DFT results

H2O on Ru/Si-terminated RuSi(110) (CsCl prototype) by rev-vdW-DF2 (remark: this method missed its lab check) -> adsorption energy (negative if bound) -0.44 eV
amorphous In-Ga-Zn oxide (In:Ga:Zn = 2:2:1), Ga atom (bonded to 5 O; 3.80 Å from the defect) at interstitial H (charge -1; as H on metal; nearest metals Ga at 1.7 Å, Zn at 1.7 Å, In at 3.0 Å, Ga at 3.0 Å and In at 3.2 Å) by r2SCAN meta-GGA (remark: such values missed their lab check; a learned potential made the glass; usually not the lowest form at this charge; includes a lasting rearrangement of the glass) -> quadrupole coupling C_Q of ⁷¹Ga -10.4 MHz, field-gradient asymmetry η 0.67
monoclinic Al3YN4 (Cm), Ga_Y, alloy with an ordered atomic arrangement by HSE06 hybrid DFT -> distance from the Ga atom to its nearest neighbour, N (charge +2) 1.87 Å, displacement of the Ga atom from the lattice site (charge +2) 0.43 Å, distance from the Ga atom to its nearest neighbour, N (charge +1) 1.93 Å, displacement of the Ga atom from the lattice site (charge +1) 0.17 Å, distance from the Ga atom to its nearest neighbour, N (charge 0) 1.92 Å, displacement of the Ga atom from the lattice site (charge 0) 0.05 Å
gas-phase ligand-exchange reaction NbF5 + SiH(CH3)3 → NbHF4 + SiF(CH3)3 by transition-state theory with Eckart tunneling on ωB97M-V//ωB97X-D3(BJ) (remark: not checked against measurements) -> log10 of the rate constant in cm³ molecule⁻¹ s⁻¹ (100 °C, high-pressure limit) -21.7, log10 of the rate constant in cm³ molecule⁻¹ s⁻¹ (200 °C, high-pressure limit) -20.2, log10 of the rate constant in cm³ molecule⁻¹ s⁻¹ (300 °C, high-pressure limit) -19.2, log10 of the rate constant in cm³ molecule⁻¹ s⁻¹ (400 °C, high-pressure limit) -18.5
free pair of neutral carbon and aluminum atoms, lowest state identified, spin-unrestricted SCF by scalar-relativistic ωB97M-V (remark: unlike r2SCAN's) -> net number of unpaired spins (1.5 Å apart) 3
a-Al2O3 with an OH site density of 7.2 sites/nm², MoO2Br2 adsorbed on a full inhibitor layer of bis(dimethylamino)dimethylsilane (bound by SiMe2(NMe2)2 + H* → SiC4H12N* + C2H7N; 1.8 per nm²), less one molecule per cell,, slab cell with a surface area of 1.11 nm² by r2SCAN+rVV10 (remark: one patch of a glass that a learned potential made; the slab has a lower form) -> shortest distance from the molecule's O to the surface's H 2.14 Å, shortest distance from the molecule's O to the surface's Al 2.33 Å, shortest distance from the molecule's Mo to the surface's O 2.07 Å, height of the precursor's Mo above the undisturbed layer's top heavy atom -2.0 Å, net Bader charge of the adsorbed molecule -0.21 e
HfSiO4 (I41/amd), vacancy of Hf, net spin 1 μB at charge +1 and 0 μB at charge 0 by HSE06 hybrid DFT (remark: the carrier changes its orbital on the way; from an extrapolated curve; such barriers missed their lab check, and real ones can be far lower) -> classical capture barrier from the configuration-coordinate curves (hole capture at charge 0) 0.02 eV
Co_3 on clean RuO2(110), lowest-energy flat-lying configuration by DFT (PBEsol) (remark: the slab's magnetism may be an artefact) -> shortest Co-Co distance within the cluster 2.16 Å, shortest distance to a surface O atom 1.85 Å, net Bader charge on the cluster 1.57 e, net Hirshfeld spin moment on the cluster 6.1 μB, adhesion energy against the free cluster frozen in this shape (positive if bound) 8.07 eV
AlN, (N_i–B_Al) defect complex, charge -1, atom: B with 4 N at 1.47 to 1.70 Å, part of the defect by HSE06 ΔSCF on r2SCAN geometries (remark: such values missed their lab check, which had only other elements) -> core-level B 1s binding-energy shift (relative to B on Al's site at charge 0) -1.44 eV
gaseous Zr(O)H, name: hydridooxozirconium by binary-encounter-Bethe (BEB) theory on Hartree-Fock orbitals with an ωB97M-V threshold (remark: not checked against measurements; Hartree-Fock's electronic state may differ from DFT's) -> total electron-impact ionization cross section at 8 eV 0.224 Å², total electron-impact ionization cross section at 10 eV 0.660 Å², total electron-impact ionization cross section at 12 eV 1.14 Å², total electron-impact ionization cross section at 15 eV 2.27 Å², total electron-impact ionization cross section at 20 eV 3.90 Å², total electron-impact ionization cross section at 30 eV 5.65 Å²
gas-phase dissociative ionization e⁻ + YMe2(OH) → YMe(OH)⁺ + CH3 + 2 e⁻ by ωB97M-V//ωB97X-D3(BJ) (remark: not checked against measurements) -> thermochemical threshold energy at 0 K 8.48 eV
clean (100) surface of TiN, reaction MeSH → CH3S* + H* (by C-H scission, with the H going to the surface's N; MeSH = methanethiol), slab cell with a surface area of 1.16 nm² by optB88-vdW//r2SCAN+rVV10 (remark: not checked against measurements) -> reaction energy (from the separated reactants to the adsorbed products) 0.30 eV